According to r2SCAN, Hf5ZnBi3 (space group P6_3/mcm) has an energy of formation of -0.24 eV per atom. According to r2SCAN+rVV10, CuSbTe (space group C2/m) has a field gradient Vzz (Cu) of 6.79 ×10²¹ V/m², a field gradient's asymmetry (Cu) of 0.48, a quadrupole coupling size (Cu) of 36.1 MHz, a highest NQR line (Cu) of 18.8 MHz, a field gradient Vzz (Sb) of -19.4 ×10²¹ V/m² and a field gradient's asymmetry (Sb) of 0.97. According to r2SCAN, K3Sb4O10(BO3) (space group P-1) has a distance to the next valence band of 0.02 eV. At the HSE06 level, Cs2SrU2O7 (space group I4/mmm) shows a theoretical band gap of 3.75 eV. At the r2SCAN level, Cu5Zn (space group Amm2) shows a theoretical band gap of 0.00 eV. According to r2SCAN+rVV10 shifted to the HSE06 gap, Ca2LaCuSe4 (space group Cmcm) has a refractive index at 589 nm (along a) of 2.85, a refractive index at 589 nm (along b) of 2.83 and a refractive index at 589 nm (along c) of 2.70. According to HSE06, K3LuSi3O9 (space group Pmn2_1) has a theoretical least direct gap of 5.52 eV, a theoretical band gap with spin-orbit coupling of 5.52 eV and a theoretical least direct gap with spin-orbit coupling of 5.52 eV. According to r2SCAN, Y2Sc3S4 (space group P-3m1) has a resistivity times mean free path along worst axis of 24.0 ×10⁻¹⁶ Ω m².